Task: estimate the DFT (PBE) result for Al substituting for Si in beta-Si3N4 [P63/m] (5.56% Al) (remark: doubtful: the moment doesn't fit the electron count, so bands are partly filled on this k-mesh).
Answer: net spin magnetisation per cell 0.691 μB and maximum site-projected spin moment 0.171 μB

Q: What does DFT (LDA) give for a neutral Ge vacancy in C54 TiGe2 [Fddd] (36-atom cell)?
A: The average displacement of first-nearest-neighbor atoms away from the defect site is -0.056 angstrom and the maximum host-atom displacement Δr_max is 0.211 angstrom.

Task: estimate the WC result for the (11-20) ordered In₀.₅Al₀.₅P₀.₅Sb₀.₅ surface [P3m1] (6.4 Å film).
Answer: calculated bandgap 0.3 eV

Task: estimate the DFT (PBE) result for the neutral point defect V(As) in nickeline (nickel arsenide) (32-atom cell).
Answer: D(E) averaged from about 0.4 eV below to about 0.4 eV above E_F 0.611 states/eV per atom

Task: estimate the DFT (PBEsol) result for a neutral S vacancy (next to 1 Cd and 3 Zn) in CdZnS2 [P3m1] (32-atom cell).
Answer: average displacement of first-nearest-neighbor atoms away from the defect site -0.178 angstrom and maximum host-atom displacement Δr_max 0.974 angstrom

Q: What does rev-vdW-DF2 give for RuBr₃ (ruthenium(III) bromide) [P6₃/mcm] (remark: doubtful)?
A: The D(E) averaged from about 0.4 eV below to about 0.4 eV above E_F is 0.632 states/eV per atom.

Task: estimate the MACE-MPA-0+D3(BJ) (machine-learned potential) result for ordered Mg₀.₅Zn₀.₅O [R-3m].
Answer: atomic volume 10 A^3/atom

Task: estimate the HSE06@PBE result for a sheet of BiSbTe3 [R3m] (3 layers) (remark: doubtful).
Answer: EA 4.3 eV

Q: What does LAK give for TiSnPt2S2Se6 [Cm] (remark: doubtful)?
A: The conduction-band effective mass is 0.39 mₑ.

Task: estimate the HSEsol result for rock-salt scandium phosphide [Fm-3m].
Answer: calculated bandgap 0.0 eV
In the lab, it shows a band gap of 1.1 eV.

Q: What does rev-vdW-DF2 give for the neutral point defect V(Sb) in trigonal GST (36-atom cell)?
A: The average displacement of first-nearest-neighbor atoms away from the defect site is -0.042 angstrom and the maximum host-atom displacement Δr_max is 0.260 angstrom.

Task: estimate the SevenNet-l3i5 (machine-learned potential) result for ordered In₀.₅Ga₀.₅As [P3m1].
Answer: atomic volume 27 A^3/atom

Task: estimate the DFT (r2SCAN) result for the neutral point defect V(P) (next to 1 Al, 1 Ga and 2 In) in ordered In₀.₅Al₀.₂₅Ga₀.₂₅P₀.₇₅As₀.₂₅ [Amm2] (32-atom cell) (remark: doubtful).
Answer: net spin magnetisation per cell 0.331 μB and maximum site-projected spin moment 0.050 μB

Q: What does rev-vdW-DF2 give for a (1 0 0)-oriented surface of HfO₂ (hafnium oxide) [Pca2₁] (5.3 Å film)?
A: The ionisation energy is 7.5 eV.

Task: estimate the DFT (PBE) result for the (11-20) ZnPtAs₂ surface [R3m] (6.1 Å film).
Answer: E_surf 0.4 J m⁻²

Q: What does PET-OMat-S (machine-learned potential) give for the (1 0 0) Co₂ZrSi₂ surface [I4/mmm] (5.6 Å film)?
A: The E_surf is 2.4 J m⁻².

Task: estimate the LAK result for ordered SrAl₀.₇₅In₀.₂₅Sn [P3m1] (remark: doubtful: it includes the strain energy of another functional's geometry).
Answer: formation enthalpy -0.4 eV per atom

Q: What does PBE+D3 give for a 2D sheet of Sb₂Se₃ (antimony selenide) [Pnma] (2 layers)?
A: The cleaving energy is 0.4 J m⁻².

Task: estimate the PBE+D2 result for a 2D sheet of O1-nickel dioxide [P-3m1] (2 layers).
Answer: EA 7.0 eV

Task: estimate the DFT (LDA) result for the neutral point defect V(Se) (site 2 of 3) in a sheet of ordered GeS₀.₂₅Se₀.₇₅ (32-atom cell).
Answer: EA 3.8 eV

Task: estimate the bond-order (force field) result for Cd3Se2Te [P63mc].
Answer: atomic volume 30 A^3/atom

Q: What does DFT (r2SCAN) give for the point defect O(N) (next to 1 Hf and 5 Ti) in TiHfCN [P4mm] (1 in 8)?
A: The a is 3.156 angstrom, the unit-cell parameter c is 8.864 angstrom, the avg. dopant–NN distance (6 neighbors) is 2.286 angstrom and the volume change per atom is 0.175 %.

Q: What does r2SCAN+D3(BJ) give for ZrSeS₂ [Pm] (remark: doubtful)?
A: The conduction-band effective mass is 0.73 mₑ.

Q: What does DFT (PBE) give for the (11-20) surface of Ag2Cu2Al [R3m] (4.2 Å film) (remark: doubtful)?
A: The D(E) averaged from about 0.2 eV below to about 0.2 eV above E_F is 0.421 states/eV per atom.

Task: estimate the SCAN result for a 2D sheet of GeTe (germanium telluride).
Answer: ionisation energy 4.4 eV

Task: estimate the DFT (PBE) result for the (1 0 0) CaYAgGe surface [C2/m] (5.5 Å film).
Answer: E_surf 0.6 J m⁻²

Task: estimate the SevenNet-l3i5 (machine-learned potential) result for ordered Sn₀.₇₅Ge₀.₂₅O₂ [Immm].
Answer: formation enthalpy -1.6 eV per atom

Task: estimate the DFT (PBE) result for the (001) surface of B20 RhGe [P213] (12.1 Å film).
Answer: D(E) averaged from about 0.2 eV below to about 0.2 eV above E_F 0.520 states/eV per atom

Task: estimate the DFT (PBEsol) result for Ga substituting for Al (site 3 of 5) in AgAl4 [P-6m2] (1 in 32).
Answer: substitution energy 0.1 eV

Q: What does DFT (r2SCAN) give for the point defect Pb(Ga) (site 1 of 2) in InGa₄AlP₆ [R3] (1 in 8) (remark: doubtful)?
A: The net spin magnetisation per cell is 0.126 μB and the maximum site-projected spin moment is 0.018 μB.

Q: What does BLYP give for Pb substituting for In in In2AlP2Sb [I-4m2] (1 in 10) (remark: doubtful)?
A: The net spin magnetisation per cell is 0.500 μB and the maximum site-projected spin moment is 0.050 μB.

Q: What does DFT (PBE) give for the point defect N(C) (site 4 of 4) in ordered Ge₀.₅SiSn₀.₅C [P3m1] (1 in 12)?
A: The D(E) averaged from about 0.4 eV below to about 0.4 eV above E_F is 0.187 states/eV per atom.